r²SCAN + spin-orbit coupling run on RbLi₂ScCl₆ (R3̄) finished: valence-band spin splitting = 0.00 meV, spin-splitting coefficient αVB = 0.00 eV Å, conduction band spin-splitting energy = 0.00 meV, spin-splitting strength α in the conduction band = 0.00 eV Å
DFT (r2SCAN) run on Cu₂HfSeS₂ (C2/m) finished: energy above hull (E_hull) = 18 meV/atom, E_coh per atom = 4.73 eV per atom, crystallographic density Dx = 6.25 g cm⁻³, ΔEf with SOC = -0.962 eV per atom